Task: estimate the r2SCAN+rVV10 result for zinc blende AlN with Ca on 12.5% of the cation sites and Ge on 12.5% of the cation sites (stress-free, one quasi-random Al36Ca6Ge6N48 cell) (remark: not checked against measurements).
Answer: energy relative to the wurtzite phase 31.4 meV per formula unit

Q: What does DFT (PBEsol) give for layered hexagonal GaN alloyed with Mg and Hf (8.33% and 8.33% of the cation sublattice, respectively), flat layers imposed (0 GPa, Ga₄₀Mg₄Hf₄N₄₈ quasirandom supercell, single configuration) (remark: not checked against measurements)?
A: The energy relative to the wurtzite phase is 322.3 meV per formula unit.

Task: estimate the DFT (LDA) result for rocksalt-structured AlN with 8.33% of its cation sites taken by B and 8.33% by Lu (0 GPa, Al₄₀B₄Lu₄N₄₈ quasirandom supercell, single configuration) (remark: the same calculation in r2SCAN+rVV10 missed its lab check).
Answer: energy relative to the wurtzite phase 239.9 meV per formula unit

Q: What does DFT (PBEsol) give for layered hexagonal phase of Al₀.₇₅Sc₀.₂₅N with a gadolinium cation fraction of 4.17%, constrained to stay flat (0 GPa, Al₃₄Sc₁₂Gd₂N₄₈ quasirandom supercell, single configuration) (remark: not checked against measurements)?
A: The energy relative to the wurtzite phase is 100.7 meV per formula unit.

Task: estimate the HSE06 on r2SCAN+rVV10 geometries result for zb-GaN:Y with Y on 4.17% of cation sites (0 GPa, Ga₄₆Y₂N₄₈ quasirandom supercell, single configuration) (remark: not checked against measurements).
Answer: energy relative to the wurtzite phase 25.5 meV per formula unit

Q: What does HSE06 on r2SCAN+rVV10 geometries give for layered hexagonal GaN (constrained planar) with 25% of the cations replaced by Sc in complete columns along the c axis (fully relaxed Ga₃₆Sc₁₂N₄₈ supercell) (remark: not checked against measurements)?
A: The energy relative to the wurtzite phase is 285.9 meV per formula unit.

Q: What does DFT (LDA) give for rocksalt-structured GaN with substitutional Gd at a cation fraction of 8.33% (0 GPa, Ga₄₄Gd₄N₄₈ quasirandom supercell, single configuration) (remark: the same calculation in r2SCAN+rVV10 missed its lab check)?
A: The energy relative to the wurtzite phase is 739.1 meV per formula unit.

Q: What does r2SCAN+rVV10 give for layered hexagonal phase of GaN with a gadolinium cation fraction of 33.3%, constrained to stay flat (0 GPa, Ga₃₂Gd₁₆N₄₈ quasirandom supercell, single configuration) (remark: not checked against measurements)?
A: The energy relative to the wurtzite phase is 277.8 meV per formula unit.

Task: estimate the HSE06 on r2SCAN+rVV10 geometries result for zb-GaN:Zn,Si with Zn on 16.7% and Si on 16.7% of cation sites (0 GPa, Ga₃₂Zn₈Si₈N₄₈ quasirandom supercell, single configuration) (remark: not checked against measurements).
Answer: energy relative to the wurtzite phase -11.4 meV per formula unit

Task: estimate the DFT (PBEsol) result for layered hexagonal phase of Ga₀.₇₅Sc₀.₂₅N with an yttrium cation fraction of 16.7%, constrained to stay flat (0 GPa, Ga₂₈Sc₁₂Y₈N₄₈ quasirandom supercell, single configuration) (remark: not checked against measurements).
Answer: energy relative to the wurtzite phase 142.9 meV per formula unit

Task: estimate the r2SCAN+rVV10 result for rocksalt-structured AlN with 8.33% of its cation sites taken by Ca and 4.17% by V (0 GPa, Al₄₂Ca₄V₂N₄₈ quasirandom supercell, single configuration) (remark: this method missed its lab check).
Answer: energy relative to the wurtzite phase 334.3 meV per formula unit

Task: estimate the DFT (LDA) result for zb-AlN:Ca,V with Ca on 4.17% and V on 2.08% of cation sites (0 GPa, Al₄₅Ca₂VN₄₈ quasirandom supercell, single configuration) (remark: not checked against measurements).
Answer: energy relative to the wurtzite phase 61.8 meV per formula unit

Task: estimate the DFT (LDA) result for layered hexagonal AlN held planar, containing substitutional oxygen on 6.25% of anion sites compensated by vacancies on 2.08% of cation sites (fully relaxed Al₄₇N₄₅O₃ supercell) (remark: not checked against measurements).
Answer: energy relative to the wurtzite phase 162.2 meV per formula unit

Q: What does DFT (LDA) give for zb-GaN:Y with Y on 8.33% of cation sites (0 GPa, Ga₄₄Y₄N₄₈ quasirandom supercell, single configuration) (remark: not checked against measurements)?
A: The energy relative to the wurtzite phase is 22.2 meV per formula unit.

Q: What does r2SCAN+rVV10 give for rock-salt Al₀.₇₅Sc₀.₂₅N with 12.5% Ti substitution and 4.17% compensating cation vacancies (both per cation site) (0 GPa, Al₂₈Sc₁₂Ti₆N₄₈ quasirandom supercell, single configuration) (remark: this method missed its lab check)?
A: The energy relative to the wurtzite phase is 32.4 meV per formula unit.

Q: What does r2SCAN+rVV10 give for rocksalt-structured Zn₀.₆₇Mg₀.₃₃O with substitutional Be at a cation fraction of 8.33% (0 GPa, Zn₂₈Mg₁₆Be₄O₄₈ quasirandom supercell, single configuration) (remark: this method missed its lab check)?
A: The energy relative to the wurtzite phase is 73.1 meV per formula unit.

Task: estimate the DFT (r2SCAN) result for rock-salt Al₀.₇₅Sc₀.₂₅N with 18.8% Zr substitution and 6.25% compensating cation vacancies (both per cation site) (0 GPa, Al₂₄Sc₁₂Zr₉N₄₈ quasirandom supercell, single configuration) (remark: the same calculation in r2SCAN+rVV10 missed its lab check).
Answer: energy relative to the wurtzite phase 51.5 meV per formula unit

Task: estimate the HSE06 on r2SCAN+rVV10 geometries result for layered hexagonal (held flat) GaN with In on 4.17% of the cation sites (stress-free, one quasi-random Ga46In2N48 cell) (remark: not checked against measurements).
Answer: energy relative to the wurtzite phase 483.7 meV per formula unit

Q: What does HSE06 on r2SCAN+rVV10 geometries give for rocksalt-structured Ga₀.₇₅Sc₀.₂₅N with substitutional Y at a cation fraction of 2.08% (0 GPa, Ga₃₅Sc₁₂YN₄₈ quasirandom supercell, single configuration) (remark: the same calculation in r2SCAN+rVV10 missed its lab check)?
A: The energy relative to the wurtzite phase is 518.6 meV per formula unit.

Q: What does DFT (PBEsol) give for layered hexagonal AlN with Hf donors on 18.8% of the cation sublattice and compensating metal-site vacancies on 6.25% of it, flat layers imposed (0 GPa, Al₃₆Hf₉N₄₈ quasirandom supercell, single configuration) (remark: not checked against measurements)?
A: The energy relative to the wurtzite phase is 59.2 meV per formula unit.

Task: estimate the DFT (LDA) result for zinc blende AlN with Zn on 4.17% of the cation sites and Si on 4.17% of the cation sites (stress-free, one quasi-random Al44Zn2Si2N48 cell) (remark: not checked against measurements).
Answer: energy relative to the wurtzite phase 46.4 meV per formula unit

Q: What does DFT (PBEsol) give for zinc blende Al0.67Sc0.33N with Y on 2.08% of the cation sites (stress-free, one quasi-random Al31Sc16YN48 cell) (remark: not checked against measurements)?
A: The energy relative to the wurtzite phase is 107.9 meV per formula unit.

Q: What does r2SCAN+rVV10 give for layered hexagonal (held flat) AlN with Cr on 25% of the cation sites (stress-free, one quasi-random Al36Cr12N48 cell) (remark: not checked against measurements; a structure has almost no gap, so the k-mesh may be too coarse; an electronic state is unsure)?
A: The energy relative to the wurtzite phase is 49.7 meV per formula unit.

Task: estimate the DFT (r2SCAN) result for layered hexagonal phase of Al₀.₆₇Sc₀.₃₃N with a gallium cation fraction of 33.3%, constrained to stay flat (0 GPa, Sc₁₆Al₁₆Ga₁₆N₄₈ quasirandom supercell, single configuration) (remark: not checked against measurements).
Answer: energy relative to the wurtzite phase 161.1 meV per formula unit